the reaction NH3* → NH2* + H* on Mo(110) precovered with 1.7 acac per nm² (1.75 nm² cell, acac: acetylacetonate) was studied in rev-vdW-DF2 (remark: not checked against measurements; the search may have missed a lower arrangement of the layer), where its ΔE<sub>rxn</sub> (species adsorbed separately) equals -1.01 eV.

the decomposition of N<sub>2</sub>H<sub>4</sub>* to NH<sub>2</sub>NH* + H* over Ir(111) in the presence of coadsorbed cyclopentadienyl (Cp) at 1.9 nm⁻² (1.61 nm² cell) was studied in optB88-vdW//rev-vdW-DF2 (remark: not checked against measurements; the layer has a lower arrangement that the search missed), where its ΔE<sub>rxn</sub> (species adsorbed separately) equals -0.14 eV.

Within r²SCAN+rVV10//rev-vdW-DF2, the reaction Si2H6* → SiH3SiH2* + H* on Si-terminated tetragonal WSi2(112) precovered with 16.9 F per nm² (1.24 nm² cell) (remark: not checked against measurements; the surface itself rearranges; the layer rearranges into a lower form than its reference; the layer has a lower arrangement that the search missed; may include a further rebuilding of the surface) is found to have a ΔE<sub>rxn</sub> (species adsorbed separately) of 0.19 eV.

CHCCHCHCCH* → CHCCHCHCC* + H* on Rh(100) was studied in r²SCAN+rVV10//rev-vdW-DF2 (remark: not checked against measurements), where its ΔE<sub>rxn</sub> (species adsorbed separately) equals -0.03 eV.

Within RPBE//rev-vdW-DF2, *AlH<sub>2</sub>F → *AlHF + *H on the Al/Ru-terminated RuAl(110) facet (remark: this method puts whole depositions too far uphill) is found to have a ΔE<sub>rxn</sub> (species adsorbed separately) of 0.07 eV.

the dissociation of adsorbed CHCCC to adsorbed CCCC and H on Sc/Si-terminated ScSi(010) (unit cell with c < a < b) was studied in optB88-vdW//rev-vdW-DF2 (remark: not checked against measurements), where its ΔE<sub>rxn</sub> (species adsorbed separately) equals -0.02 eV.

Within r²SCAN+rVV10, the etch step (*O)3Si(OH) + HF(g) + NH3(g) → (*O)2SiF(OH) + *OH + NH3(g) (HF breaking the Si-O back bond, with NH3 as the proton's relay) on α-cristobalite SiO2(101) with 4.9 single silanols per nm² (1.63 nm² cell) (remark: not checked against measurements) is found to have a ΔE<sub>rxn</sub> (separated reactants → separated products) of -0.08 eV and a reaction energy from the separated reactants to the separated products, at the best site found of -0.53 eV.

Within rev-vdW-DF2, the reaction Al(N(CH3)2)3* + ZrCpCl3* → Al(N(CH3)2)3Cl* + ZrCpCl2* on Al-terminated D023-ZrAl3(110) (remark: this method puts whole depositions too far uphill) is found to have a ΔE<sub>rxn</sub> (species adsorbed separately) of -0.11 eV.